## Q³ α-cristobalite SiO₂(101) surface (4.9 SiOH nm⁻²), band of the O-H stretch of weakly hydrogen-bonded OH bonded to Si (the lower in wavenumber of 2 such; one mode per cell) at the reacting site before the step O-HfBr3* + NH3 → O-HfBr2(NH2)* + HBr (earlier: HfBr4 binds at O-H and loses Br as HBr), 1.6 nm² cell
rev-vdW-DF2 results
average length of the bonds undergoing the stretching vibration: 0.981 Å